Computed values

Within r2SCAN+rVV10, YMnB [P4/nmm] is found to have a net magnetic moment μ of 0.69 Bohr magnetons per atom.
A (0001) slab of Au₇Sn₂ [R-3m] was studied in DFT (r2SCAN), where its r²SCAN adsorption energy of COOH equals -1.09 eV, its r²SCAN adsorption energy of HCOO equals -1.52 eV and its adsorption energy of COOH relative to that of HCOO at the r²SCAN level equals 0.438 eV.
Zr₃TaSe₈ [R-3m] was studied in DFT (r2SCAN), where its γ (most stable face and termination) equals 0.04 J/m² and its electron work function for the energetically most favorable surface orientation and termination equals 5.12 eV.
As₂Se₂S [C2/m] was studied in hybrid DFT (HSE06), where its computed smallest direct gap equals 1.28 eV and its computed fundamental gap including spin–orbit effects equals 1.09 eV. As measured, As2Se2S (amorphous) has an optical gap of 1.94 eV.
W8Cr [I4/mmm] was studied in DFT-PBEsol, where its computed Eg equals 0.00 eV.
KGeP [P6₃mc] was studied in r2SCAN+rVV10, where its B0 equals 42 GPa.
Within HSEsol, MgP₂ [Pna2₁] is found to have a net magnetic moment μ of 0.00 Bohr magnetons per atom.
ZrTiTe₄ [P2/m] was studied in r2SCAN+rVV10, at 300 K with vibrations, where its vibrationally corrected r²SCAN volume at room temperature equals 29.57 Å^3/atom.
A (10-14) slab of TaNbC₂ [R-3m] was studied in DFT (r2SCAN), where its surface energy γ equals 1.62 J/m².
Within PBE0, Zn₇NiHf₈F₄₈ [R-3] is found to have a mass per unit volume of 4.54 g/cm^3 and an E_compound − E_competing phases of 0 meV/atom.
ZnAl3 [Pm-3m] was studied in DFT (r2SCAN), where its rigidity modulus equals 33 GPa and its Young modulus equals 88 GPa.
In2TeS5 [P1] was studied in r2SCAN+rVV10, where its rigidity modulus equals 10 GPa and its Young modulus equals 27 GPa.
Within DFT (r2SCAN), a (210) slab of HfCuGe [Pnma] (slab: large) is found to have a r²SCAN adsorption energy of H of -0.625 eV.
CdInPSe [R3m] (start: r²SCAN) was studied in GW (G0W0 from r2SCAN), where its computed Eg equals 1.48 eV.
Within hybrid DFT (HSE06), SeF₆ (selenium(VI) fluoride) [R-3] is found to have a computed Eg of 6.48 eV.
An interstitial Cl atom in Ba₂Pd₉Sb₃ [C2/c] was studied in DFT (r2SCAN), where its binding energy for single-Cl insertion equals 0.67 eV, its relaxation volume of one Cl interstitial equals 24.1 Å³ and its difference in total cell magnetic moment (with minus without one interstitial Cl atom) equals 0.00 μ_B.
ZnGa2GeN4 [Pmn21] was studied in the study of doping limits (r2SCAN+rVV10, against HSE06's band edges), where its lowest Fermi level attainable by p-type doping, referenced to the VBM equals 1.82 eV and its upper limit of the Fermi level under n-type doping, measured down from the CBM equals 0.49 eV.
InBF₄ (indium(I) tetrafluoroborate) [Pnma] was studied in r2SCAN+rVV10, where its B0 equals 23 GPa.
Within DFT (r2SCAN), Dy₃Er₂S₆ [C2/m] is found to have a mass per unit volume of 6.87 g/cm^3, an E_compound − E_competing phases of 3 meV/atom and a density of states at the Fermi energy of 0.34 per eV per atom.
Within DFT (r2SCAN), SmFe2SiC [Cmcm] is found to have a cell volume per atom of 14.1 Å^3/atom.
CuGeAsS [R3m] was studied in r2SCAN+rVV10, where its rigidity modulus equals 40 GPa and its Young modulus equals 103 GPa.
A (110) slab of K₂HgO₂ [I4/mmm] was studied in r2SCAN+rVV10, where its electron affinity χ from a semilocal functional equals 1.97 eV and its IE (semilocal DFT) equals 4.36 eV.
A (110) slab of Ba₂Lu₂O₅ [Ima2] was studied in DFT (r2SCAN), where its surface energy γ equals 1.08 J/m².
Sc₄PdTe [P2₁/m] was studied in DFT (r2SCAN), where its computed Eg equals 0.00 eV.